{"formula": "one zirconium atom incorporated on the titanium sublattice of TiSi at 5.1 Å below the Si/Ti-terminated (210) face", "case": "lattice parameters b < c < a", "xc": "rev-vdW-DF2", "perpendicular height of zirconium measured from the outermost atoms of the clean surface [Å]": -5.11, "Δr(Zr) relative to the lattice site [Å]": 0.03, "r(Zr–nearest Si) [Å]": 2.62, "r(Zr–nearest Ti) [Å]": 3.20, "Bader net atomic charge Q(Zr) [e]": 1.15, "largest atomic displacement in the host lattice [Å]": 0.10}
{"formula": "Zr-substituted IrSi(011) (Si-terminated, one Si → Zr, site depth 1.5 Å)", "case": "b < a < c setting", "xc": "rev-vdW-DF2", "remark": "a whole plane shifted sideways, so it may depend on the slab's size", "perpendicular height of zirconium measured from the outermost atoms of the clean surface [Å]": -1.67, "Δr(Zr) relative to the lattice site [Å]": 0.67, "r(Zr–nearest Ir) [Å]": 2.58, "r(Zr–nearest Si) [Å]": 2.82, "Bader net atomic charge Q(Zr) [e]": 1.63, "largest atomic displacement in the host lattice [Å]": 0.79}